| Crystal | Theory | Remark | Barrier height for holes going from CdSnAs2 to InGaAs2 [eV] | Barrier height for electrons going from InGaAs2 to CdSnAs2 [eV] |
|---|---|---|---|---|
| tetragonal CdSnAs2(110) on tetragonal InGaAs2(112) [zincblende (110)], fit 3 | r2SCAN+rVV10 with dielectric-dependent hybrid r2SCAN band edges | not checked against measurements | 0.01 | -0.39 |